Computed values

HSE06 predicts that a neutral vacant P site (VP) in a sheet of AuPS$_2$ (periodic cell with 32 atoms) (remark: doubtful) has an EA of 5.22 eV.
r2SCAN predicts that Co$_2$Ge$_3$ (space group C2/c) has a minimum atomic pair distance r$_{min}$ of 2.264 Å.
PBEsol predicts that Mn substituting for Ni (6-fold site) in Ti4Ni7Ge6 (space group Im-3m) (1 in 14) has a density of states N(E) averaged over approximately E$_F$ ± 0.4 eV of 0.805 states/eV per atom.
r2SCAN predicts that neutral Nb on the Al site (NbAl) (site 1 of 3) in Nb$_2$MoAl$_3$N$_6$ (space group P3m1) (supercell size: 48 atoms, reference: pure elements) has a defect formation energy of 0.60 eV.
rSCAN predicts that BaMg$_7$Al$_5$ (space group Cm) has a density of states N(E) averaged over approximately E$_F$ ± 0.4 eV of 0.381 states/eV per atom.
PBEsol predicts that a substitutional Mn impurity at the In site (MnIn) in InGeI$_3$ (space group Cmcm) (1/6 substitution) (remark: doubtful: the moment doesn't fit the electron count, so bands are partly filled on this k-mesh) has a calculated maximum bandgap in the neighbourhood of the Fermi energy of 1.162 eV and a calculated E$_{LUMO}$ − E$_{HOMO}$ of 0.000 eV.
PBEsol predicts that GdNi$_4$In (space group F-43m) has a lattice parameter a of 6.965 Å, a mass density of 9.964 g/cm3, a mean NN distance of 2.591 Å and a mean Ni–neighbor distance (6 nearest neighbors) of 2.462 Å. Experimentally, it has a = 7.059 Å (MgCu4Sn type).
HSE06 predicts that a substitutional In impurity at the Ge site (InGe) in Ni$_7$GeSb$_2$P$_2$ (space group I4/mmm) (1/4 substitution) has a density of states N(E) averaged over approximately E$_F$ ± 0.4 eV of 0.274 states/eV per atom.